First-principles data

Within MGGAC, the (100) surface of Cs2PtF4Cl2 [I4/mmm] (13.9 Å film) is found to have an ionization energy of 7.4 eV.